DFT results

r²SCAN predicts that a (01-18)-oriented C4ScZr3 surface (space group #166) has a WF of 4.37 eV. r²SCAN predicts that a (001)-oriented LaO4Y2 surface (space group #63) has a WF of 3.04 eV. r²SCAN predicts that the (131) surface of CaLaGe3 (space group Cmcm) has a WF of 3.61 eV. r²SCAN predicts that the (001) surface of HfTi2N3 (space group Cmcm) has a WF of 2.47 eV.